According to PBEsol + Landauer transport, the CSL Σ=3 asymmetric tilt boundary in fcc Cu, with (55-7) of one grain facing (-1-13) of the other and a common [1-10] tilt axis (remark: the same calculation in r2SCAN missed its lab check) has a resistance-area product of 0.118 fΩ m², a mean electron reflection probability for incidence from the (55-7) grain of 10.9 %, a mean electron reflection probability for incidence from the (-1-13) grain of 12.5 % and a Landauer conductance per unit cross-sectional area of 0.9950 ×10¹⁵ S/m². According to LAK + Landauer transport, the Σ37 (743)[-111] symmetric tilt grain boundary in bcc W (remark: the same calculation in r2SCAN missed its lab check; may depend on the cell's size) has a resistance-area product of 1.36 fΩ m², a mean electron reflectivity of 49.7 % and a Landauer conductance per unit cross-sectional area of 0.3668 ×10¹⁵ S/m². According to LAK + Landauer transport, the (32-52) twin boundary in WC-type WC (remark: the same calculation in r2SCAN missed its lab check on pure metals' clean boundaries) has a resistance-area product of 5.41 fΩ m², a mean electron reflectivity of 52.8 % and a Landauer conductance per unit cross-sectional area of 0.09761 ×10¹⁵ S/m². At the LAK + Landauer transport level, the (102) twin–matrix interface in NiSi (structure type MnP) (remark: the same calculation in r2SCAN missed its lab check on pure metals' clean boundaries) shows a resistance-area product of 1.09 fΩ m², a mean electron reflectivity of 38.8 % and a Landauer conductance per unit cross-sectional area of 0.3558 ×10¹⁵ S/m². According to PBEsol + Landauer transport, the Si-terminated fluorite CoSi2(111) / B20 CoSi(001) junction (written bottom/top, 5:3 surface unit cells matched, mismatch strain up to 2.5%, each crystal twisted by 7° from the previous one (close-packed rows)) (remark: the same calculation in r2SCAN missed its lab check on sharp joins of pure metals; an idealized interface; sensitive to the cell, as the crystal has few channels; its magnetic state is unsure) has a resistance-area product of 23.6 fΩ m², a mean electron reflection coefficient for incidence from the bottom CoSi2 layer of 96.1 %, a R̄ for electrons incident from the upper CoSi of 60.2 % and a Landauer conductance per unit cross-sectional area of 0.03308 ×10¹⁵ S/m². At the PBEsol + Landauer transport level, Si substituting for Ti at the asymmetric 82° grain boundary (-1 3 -2)/(-1 0 1) in C54 TiSi2 (lowest arrangement found, 2.48 antisite atoms per nm², with a the shortest axis and c the longest) (remark: the same calculation in r2SCAN missed its lab check on pure metals' clean boundaries) shows a resistance-area product of 2.25 fΩ m², a mean electron reflection probability for incidence from the (-1 3 -2) grain of 58.4 %, a mean electron reflection probability for incidence from the (-1 0 1) grain of 59.4 % and a Landauer conductance per unit cross-sectional area of 0.2617 ×10¹⁵ S/m². According to PBEsol with spin–orbit coupling + Landauer transport, the CsCl-type IrAl(110) / 3.2 O atoms per nm² / CsCl-type IrAl(110) junction (listed from the bottom up, close-packed rows parallel) (remark: the same calculation in r2SCAN missed its lab check on sharp joins of pure metals; an idealized interface) has a resistance-area product of 6.18 fΩ m², a mean electron reflectivity of 65.0 % and a Landauer conductance per unit cross-sectional area of 0.1052 ×10¹⁵ S/m². At the PBEsol + Landauer transport level, the (10 -6 -4 1)/(8 -6 -2 -9) asymmetric grain boundary (70°) in hcp Ru (remark: the same calculation in r2SCAN missed its lab check) shows a resistance-area product of 0.763 fΩ m², a mean electron reflection probability for incidence from the (10 -6 -4 1) grain of 51.6 %, a mean electron reflection probability for incidence from the (8 -6 -2 -9) grain of 57.4 % and a Landauer conductance per unit cross-sectional area of 0.7146 ×10¹⁵ S/m². According to LAK + Landauer transport, the C11b MoSi2(110)/Cl/C11b MoSi2(110) junction with 7.1 Cl atoms/nm² (bottom layer named first, in-plane close-packed directions parallel) (remark: the same calculation in r2SCAN missed its lab check on sharp joins of pure metals; an idealized interface; sensitive to the cell, as the crystal has few channels) has a resistance-area product of 32.5 fΩ m², a mean electron reflectivity of 77.2 % and a Landauer conductance per unit cross-sectional area of 0.02375 ×10¹⁵ S/m². At the LAK + Landauer transport level, the (10-14)[1-210] symmetrical tilt boundary in hexagonal close-packed osmium (remark: the same calculation in r2SCAN missed its lab check) shows a resistance-area product of 0.860 fΩ m², a mean electron reflectivity of 55.6 % and a Landauer conductance per unit cross-sectional area of 0.6468 ×10¹⁵ S/m². According to LDA + Landauer transport, the bcc Mo(110) / 44.3 O atoms per nm² / bcc W(110) junction (bottom-to-top order, ≤0.3% strain, close-packed directions aligned) (remark: the same calculation in r2SCAN missed its lab check on sharp joins of pure metals; an idealized interface; its magnetic state is unsure; a lower structure may exist) has a resistance-area product of 6.13 fΩ m², a mean reflection coefficient for electrons arriving from the bottom Mo layer of 88.3 %, a mean electron reflectance for downward incidence from the upper W of 84.7 % and a Landauer conductance per unit cross-sectional area of 0.1412 ×10¹⁵ S/m². At the r²SCAN + Landauer transport level, the hcp Ru(0001) / fcc Rh(111) junction (mean of 3 small samples, listed from the bottom up, strained by up to 0.3%, close-packed rows parallel, with about 25% of the atoms exchanged at random between the two interfacial planes) (remark: this method missed its lab check on sharp joins of pure metals; the mixing is imposed, and needn't be stable; it has moments that may be an artifact) shows a resistance-area product of 0.305 fΩ m². According to PBEsol + Landauer transport, the Σ9 (114)[1-10] symmetric tilt grain boundary in fcc Ir (remark: the same calculation in r2SCAN missed its lab check; a lower structure may exist) has a resistance-area product of 0.547 fΩ m², a mean electron reflectivity of 53.0 % and a Landauer conductance per unit cross-sectional area of 0.9695 ×10¹⁵ S/m². According to PBEsol + Landauer transport, the bcc Mo(110)/S/bcc Mo(110) junction with 3.6 S atoms per nm² (bottom layer named first, in-plane close-packed directions parallel) (remark: the same calculation in r2SCAN missed its lab check on sharp joins of pure metals; an idealized interface) has a resistance-area product of 0.619 fΩ m², a mean electron reflectivity of 42.5 % and a Landauer conductance per unit cross-sectional area of 0.6868 ×10¹⁵ S/m². At the r²SCAN + Landauer transport level, the Σ83 (735)[11-2] symmetric tilt grain boundary in fcc Rh (remark: this method missed its lab check) shows a resistance-area product of 0.470 fΩ m², a mean electron reflectivity of 51.8 % and a Landauer conductance per unit cross-sectional area of 1.101 ×10¹⁵ S/m². At the LAK + Landauer transport level, the (40-41) twin boundary in WC-type MoP (remark: the same calculation in r2SCAN missed its lab check on pure metals' clean boundaries) shows a resistance-area product of 3.83 fΩ m², a mean electron reflectivity of 69.4 % and a Landauer conductance per unit cross-sectional area of 0.1815 ×10¹⁵ S/m².